Formula & System & Method & Remark & Result \\
\hline
hydroxylated anatase TiO₂ (001) facet with 4.7 singly coordinated OH groups per nm² & surface Ti atom (bonded to 5 O, and to N of the adsorbate; 1.6 Å below the adsorbate-free surface's top heavy atom) beside intact adsorbed benzotriazole, coverage = 0.78/nm2 & HSE06 ΔSCF on r2SCAN+rVV10 geometries & its lab check passed, but had no case like this; the real surface's full reconstruction is left out; less sure for a transition metal in a compound & EB(Ti 2p3/2) − EB(substrate Ti 2p3/2) -0.07 eV \\
clean TiN(100) slab & surface Ti atom (bonded to 5 N, and to C of the adsorbate; 0.1 Å above the adsorbate-free surface's top heavy atom) beside the adsorbed product of the step AlMe2(OiPr) → AlMe(OiPr)* + Me*, coverage = 0.86/nm2 & r2SCAN ΔSCF on r2SCAN+rVV10 geometries & its lab check passed, but had no case like this; the program warned about the relaxation's electronic state; the product may have lower forms & EB(Ti 2p3/2) − EB(substrate Ti 2p3/2) 0.33 eV; initial-state component of the Ti 2p3/2 binding energy shift with respect to the substrate line 0.36 eV; final-state component of the Ti 2p3/2 CLS (referenced to the substrate line) -0.03 eV \\